Computed values

Am1 F8 Rb3 (I4/mmm) by r2SCAN meta-GGA => electron mass (in the ab plane) 31 m_e
YMgHg2 (Fm-3m) by r2SCAN meta-GGA => states at the Fermi level 0.29 per eV per atom